{"formula": "V2MnPd6", "sg": "C2/m", "xc": "r²SCAN", "V 3d PDOS per atom integrated over occupied states": 3.7, "band center ε_3d − E_F of occupied V states [eV]": -1.83, "Mn 3d PDOS per atom integrated over occupied states": 5.5, "band center ε_3d − E_F of occupied Mn states [eV]": -3.01, "Pd 4d PDOS per atom integrated over occupied states": 9.3, "band center ε_4d − E_F of occupied Pd states [eV]": -3.23}
{"formula": "AgIr2O6", "sg": "P-31m", "xc": "r²SCAN", "Ag 4d PDOS per atom integrated over occupied states": 9.6, "band center ε_4d − E_F of occupied Ag states [eV]": -2.72, "Ir 5d PDOS per atom integrated over occupied states": 6.4, "band center ε_5d − E_F of occupied Ir states [eV]": -4.45, "O 2p PDOS per atom integrated over occupied states": 4.8, "band center ε_2p − E_F of occupied O states [eV]": -4.45}
{"formula": "K5Tl3O", "sg": "Cmcm", "xc": "r²SCAN", "O 2p PDOS per atom integrated over occupied states": 5.4, "occupied O 2p band center relative to the valence band maximum [eV]": -1.71}
{"formula": "La3Al4Si4", "sg": "Immm", "xc": "r²SCAN", "La 5d PDOS per atom integrated over occupied states": 2.3, "band center ε_5d − E_F of occupied La states [eV]": -2.41, "La 4f PDOS per atom integrated over occupied states": 0.2, "band center ε_4f − E_F of occupied La states [eV]": -1.61, "Al 3p PDOS per atom integrated over occupied states": 2.0, "band center ε_3p − E_F of occupied Al states [eV]": -4.04}
{"formula": "Co2Ga", "sg": "Pnma", "xc": "r²SCAN", "Co 3d PDOS per atom integrated over occupied states": 7.8, "band center ε_3d − E_F of occupied Co states [eV]": -2.60, "Ga 4s PDOS per atom integrated over occupied states": 1.2, "band center ε_4s − E_F of occupied Ga states [eV]": -7.76, "Ga 4p PDOS per atom integrated over occupied states": 2.6, "band center ε_4p − E_F of occupied Ga states [eV]": -4.40}
{"formula": "Tl2SmP2S7", "sg": "C2/c", "xc": "r²SCAN+rVV10", "Tl 6s PDOS per atom integrated over occupied states": 2.0, "occupied Tl 6s band center relative to the valence band maximum [eV]": -3.75, "Tl 6p PDOS per atom integrated over occupied states": 0.8, "Sm 5d PDOS per atom integrated over occupied states": 1.8, "P 3p PDOS per atom integrated over occupied states": 2.9, "S 3p PDOS per atom integrated over occupied states": 4.5}
{"formula": "Tl3Mn2ScSe6", "sg": "C2/m", "xc": "r²SCAN", "Se 4p PDOS per atom integrated over occupied states": 4.7, "band center ε_4p − E_F of occupied Se states [eV]": -2.70}
{"formula": "Fe2Ga9", "sg": "P21/c", "xc": "r²SCAN", "Fe 3d PDOS per atom integrated over occupied states": 7.0, "band center ε_3d − E_F of occupied Fe states [eV]": -2.01, "Ga 4s PDOS per atom integrated over occupied states": 1.1, "band center ε_4s − E_F of occupied Ga states [eV]": -6.08, "Ga 4p PDOS per atom integrated over occupied states": 2.0, "band center ε_4p − E_F of occupied Ga states [eV]": -4.15}
{"formula": "Ca2Co3Ir2B4", "sg": "Fmmm", "xc": "r²SCAN", "Co 3d PDOS per atom integrated over occupied states": 7.9, "band center ε_3d − E_F of occupied Co states [eV]": -1.85, "Ir 5d PDOS per atom integrated over occupied states": 8.0, "band center ε_5d − E_F of occupied Ir states [eV]": -3.25, "B 2p PDOS per atom integrated over occupied states": 2.7, "band center ε_2p − E_F of occupied B states [eV]": -3.63}
{"formula": "C8H5NO5", "sg": "P21/c", "xc": "r²SCAN+rVV10", "C 2p PDOS per atom integrated over occupied states": 2.5, "occupied C 2p band center relative to the valence band maximum [eV]": -5.67, "H 1s PDOS per atom integrated over occupied states": 0.7, "occupied H 1s band center relative to the valence band maximum [eV]": -6.07, "O 2p PDOS per atom integrated over occupied states": 4.4, "occupied O 2p band center relative to the valence band maximum [eV]": -4.34}
{"formula": "Tb5Ge3C", "sg": "P63/mcm", "xc": "r²SCAN", "Tb 5d PDOS per atom integrated over occupied states": 2.0, "Ge 4s PDOS per atom integrated over occupied states": 1.4, "band center ε_4s − E_F of occupied Ge states [eV]": -7.97, "Ge 4p PDOS per atom integrated over occupied states": 3.1, "band center ε_4p − E_F of occupied Ge states [eV]": -1.72, "C 2p PDOS per atom integrated over occupied states": 3.2}
{"formula": "HfNiZn2", "sg": "Cmcm", "xc": "r²SCAN", "Hf 5d PDOS per atom integrated over occupied states": 3.4, "band center ε_5d − E_F of occupied Hf states [eV]": -2.44, "Ni 3d PDOS per atom integrated over occupied states": 8.9, "band center ε_3d − E_F of occupied Ni states [eV]": -2.13, "Zn 3d PDOS per atom integrated over occupied states": 9.9, "band center ε_3d − E_F of occupied Zn states [eV]": -7.41}
{"formula": "MnIn2SnI6", "sg": "R3", "xc": "r²SCAN+U+rVV10", "Mn 3d PDOS per atom integrated over occupied states": 5.2, "occupied Mn 3d band center relative to the valence band maximum [eV]": -4.34, "In 5s PDOS per atom integrated over occupied states": 2.0, "occupied In 5s band center relative to the valence band maximum [eV]": -2.65, "In 5p PDOS per atom integrated over occupied states": 0.9, "Sn 5s PDOS per atom integrated over occupied states": 2.0}
{"formula": "BaRh6Sb4", "sg": "P-6m2", "xc": "r²SCAN", "Sb 5p PDOS per atom integrated over occupied states": 3.3, "band center ε_5p − E_F of occupied Sb states [eV]": -4.32}
{"formula": "NiRh2Pd2", "sg": "P-3m1", "xc": "r²SCAN", "Ni 3d PDOS per atom integrated over occupied states": 8.7, "band center ε_3d − E_F of occupied Ni states [eV]": -2.32, "Rh 4d PDOS per atom integrated over occupied states": 8.1, "band center ε_4d − E_F of occupied Rh states [eV]": -2.90, "Pd 4d PDOS per atom integrated over occupied states": 9.3, "band center ε_4d − E_F of occupied Pd states [eV]": -3.10}
{"formula": "RbNaZn2Sb2", "sg": "P-3m1", "xc": "r²SCAN+rVV10", "Sb 5p PDOS per atom integrated over occupied states": 4.6, "occupied Sb 5p band center relative to the valence band maximum [eV]": -2.05}
{"formula": "MgSnP", "sg": "C2/m", "xc": "r²SCAN+rVV10", "Sn 5s PDOS per atom integrated over occupied states": 1.3, "band center ε_5s − E_F of occupied Sn states [eV]": -8.46, "Sn 5p PDOS per atom integrated over occupied states": 2.6, "P 3p PDOS per atom integrated over occupied states": 4.6, "band center ε_3p − E_F of occupied P states [eV]": -2.99}
{"formula": "HfPtGe", "sg": "Pnma", "xc": "r²SCAN", "Ge 4p PDOS per atom integrated over occupied states": 3.1, "band center ε_4p − E_F of occupied Ge states [eV]": -4.31}
{"formula": "KIn3S5", "sg": "C2/m", "xc": "r²SCAN", "K 3p PDOS per atom integrated over occupied states": 6.0, "occupied K 3p band center relative to the valence band maximum [eV]": -13.19, "In 5s PDOS per atom integrated over occupied states": 0.9, "occupied In 5s band center relative to the valence band maximum [eV]": -5.60, "In 5p PDOS per atom integrated over occupied states": 1.5, "S 3p PDOS per atom integrated over occupied states": 4.7}
{"formula": "Ba2CdSbP", "sg": "P21/m", "xc": "r²SCAN+rVV10", "Ba 5p PDOS per atom integrated over occupied states": 6.0, "occupied Ba 5p band center relative to the valence band maximum [eV]": -13.43, "Cd 4d PDOS per atom integrated over occupied states": 10, "occupied Cd 4d band center relative to the valence band maximum [eV]": -8.99, "Sb 5s PDOS per atom integrated over occupied states": 1.8, "occupied Sb 5s band center relative to the valence band maximum [eV]": -8.67}
{"formula": "ScZr3Zn8", "sg": "R3m", "xc": "r²SCAN", "Sc 3d PDOS per atom integrated over occupied states": 2.2, "band center ε_3d − E_F of occupied Sc states [eV]": -1.24, "Zr 4d PDOS per atom integrated over occupied states": 3.6, "band center ε_4d − E_F of occupied Zr states [eV]": -1.53, "Zn 3d PDOS per atom integrated over occupied states": 9.9, "band center ε_3d − E_F of occupied Zn states [eV]": -7.36}
{"formula": "Ca3Pt2Zn", "sg": "Pnma", "xc": "r²SCAN", "Pt 5d PDOS per atom integrated over occupied states": 9.5, "band center ε_5d − E_F of occupied Pt states [eV]": -2.93, "Zn 3d PDOS per atom integrated over occupied states": 10, "band center ε_3d − E_F of occupied Zn states [eV]": -7.54}
{"formula": "Zr2CP", "sg": "P63/mmc", "xc": "r²SCAN", "Zr 4d PDOS per atom integrated over occupied states": 2.9, "C 2p PDOS per atom integrated over occupied states": 3.3, "band center ε_2p − E_F of occupied C states [eV]": -2.97, "P 3p PDOS per atom integrated over occupied states": 3.8, "band center ε_3p − E_F of occupied P states [eV]": -3.06}
{"formula": "LaZn11Ge", "sg": "C2/m", "xc": "r²SCAN", "La 5d PDOS per atom integrated over occupied states": 3.3, "band center ε_5d − E_F of occupied La states [eV]": -2.42, "La 4f PDOS per atom integrated over occupied states": 0.2, "band center ε_4f − E_F of occupied La states [eV]": -1.68, "Zn 3d PDOS per atom integrated over occupied states": 10, "band center ε_3d − E_F of occupied Zn states [eV]": -7.85}
{"formula": "Y8GeSb4Se3", "sg": "R-3m", "xc": "r²SCAN+rVV10", "Y 4d PDOS per atom integrated over occupied states": 2.0, "band center ε_4d − E_F of occupied Y states [eV]": -3.23, "Ge 4s PDOS per atom integrated over occupied states": 1.4, "band center ε_4s − E_F of occupied Ge states [eV]": -8.38, "Ge 4p PDOS per atom integrated over occupied states": 3.3, "band center ε_4p − E_F of occupied Ge states [eV]": -1.96}
{"formula": "Ca4RhAg", "sg": "C2/c", "xc": "r²SCAN", "Rh 4d PDOS per atom integrated over occupied states": 9.0, "band center ε_4d − E_F of occupied Rh states [eV]": -1.95, "Ag 4d PDOS per atom integrated over occupied states": 9.9, "band center ε_4d − E_F of occupied Ag states [eV]": -5.08}
{"formula": "Cs2AgGdCl6", "sg": "Fm-3m", "xc": "r²SCAN+rVV10", "Cs 5p PDOS per atom integrated over occupied states": 6.0, "occupied Cs 5p band center relative to the valence band maximum [eV]": -7.11, "Ag 4d PDOS per atom integrated over occupied states": 9.9, "occupied Ag 4d band center relative to the valence band maximum [eV]": -1.55, "Gd 5d PDOS per atom integrated over occupied states": 1.7, "Gd 4f PDOS per atom integrated over occupied states": 7.1}
{"formula": "SrCa2Ag", "sg": "P4mm", "xc": "r²SCAN", "Ag 4d PDOS per atom integrated over occupied states": 9.9, "band center ε_4d − E_F of occupied Ag states [eV]": -4.93}
{"formula": "Au11Bi3", "sg": "Immm", "xc": "r²SCAN", "Au 5d PDOS per atom integrated over occupied states": 9.7, "band center ε_5d − E_F of occupied Au states [eV]": -4.37, "Bi 6s PDOS per atom integrated over occupied states": 2.0, "band center ε_6s − E_F of occupied Bi states [eV]": -11.12, "Bi 6p PDOS per atom integrated over occupied states": 3.2, "band center ε_6p − E_F of occupied Bi states [eV]": -3.73}
{"formula": "Pd2Au4Bi3", "sg": "C2/m", "xc": "r²SCAN", "Pd 4d PDOS per atom integrated over occupied states": 9.4, "band center ε_4d − E_F of occupied Pd states [eV]": -2.69, "Au 5d PDOS per atom integrated over occupied states": 9.7, "band center ε_5d − E_F of occupied Au states [eV]": -4.63, "Bi 6s PDOS per atom integrated over occupied states": 1.9, "band center ε_6s − E_F of occupied Bi states [eV]": -11.12}
{"formula": "Nb5Al2Sb", "sg": "I4/mcm", "xc": "r²SCAN", "Nb 4d PDOS per atom integrated over occupied states": 4.3, "band center ε_4d − E_F of occupied Nb states [eV]": -2.08, "Al 3p PDOS per atom integrated over occupied states": 2.2, "band center ε_3p − E_F of occupied Al states [eV]": -2.76, "Sb 5s PDOS per atom integrated over occupied states": 1.3, "band center ε_5s − E_F of occupied Sb states [eV]": -10.82}
{"formula": "Ca8Rh2Ge", "sg": "Cm", "xc": "r²SCAN", "Rh 4d PDOS per atom integrated over occupied states": 9.1, "band center ε_4d − E_F of occupied Rh states [eV]": -1.79, "Ge 4s PDOS per atom integrated over occupied states": 1.8, "band center ε_4s − E_F of occupied Ge states [eV]": -7.89, "Ge 4p PDOS per atom integrated over occupied states": 4.3, "band center ε_4p − E_F of occupied Ge states [eV]": -1.52}